{"formula": "YInPbCl6", "sg": "P312", "xc": "r²SCAN", "energy of formation [eV/atom]": -1.83}
{"formula": "LiAg2SbCl6", "sg": "R3", "xc": "PET-MAD-S 1.6 (machine-learned potential)", "energy of formation [eV/atom]": -1.05}
{"formula": "LiAg2PCl6", "sg": "R3", "xc": "HSE06", "remark": "doubtful: it includes the strain energy of another functional's geometry", "energy of formation [eV/atom]": -0.89}
{"formula": "SrPtIn6", "sg": "P4/mmm", "xc": "PBEsol", "energy of formation [eV/atom]": -0.37}
{"formula": "MgZn5Te6", "sg": "P3m1, #156", "xc": "HSE06", "remark": "doubtful: it includes the strain energy of another functional's geometry", "energy of formation [eV/atom]": -0.67}
{"formula": "Nb2TiSe6", "sg": "C2/m, #12", "xc": "HSE06+D3(BJ)", "energy of formation [eV/atom]": -1.02}
{"formula": "Hf4Pt3Co", "sg": "Pm", "xc": "r²SCAN", "energy of formation [eV/atom]": -0.97}
{"formula": "Zr2SiGeO8", "sg": "I-4m2, #119", "xc": "LDA", "remark": "doubtful: it includes the strain energy of another functional's geometry", "energy of formation [eV/atom]": -3.23}
{"formula": "La3NbO7", "sg": "Pnma, #62", "xc": "mBEEF", "remark": "doubtful: it includes the strain energy of another functional's geometry", "energy of formation [eV/atom]": -3.64}
{"formula": "V2CAs2", "sg": "R-3m", "xc": "r²SCAN+D3(BJ)", "energy of formation [eV/atom]": -0.44}
{"formula": "Cu2ZnTiSe4", "sg": "I-42m, #121", "xc": "r²SCAN", "energy of formation [eV/atom]": -0.72}
{"formula": "Cs4CdZnGe2", "sg": "C2/m, #12", "xc": "PBEsol", "energy of formation [eV/atom]": -0.13}
{"formula": "MnIr2Sn4", "sg": "R-3m", "xc": "vdW-DF-cx", "remark": "not the ground state", "energy of formation [eV/atom]": -0.10}
{"formula": "MgGeN2", "sg": "Cm, #8", "xc": "RPA@r²SCAN", "energy of formation [eV/atom]": -0.62}
{"formula": "Al3NO7", "sg": "R3m", "xc": "RPA@r²SCAN", "energy of formation [eV/atom]": -2.19}
{"formula": "SnPt2S4Se2", "sg": "P3m1, #156", "xc": "LDA", "remark": "doubtful: it includes the strain energy of another functional's geometry", "energy of formation [eV/atom]": -0.44}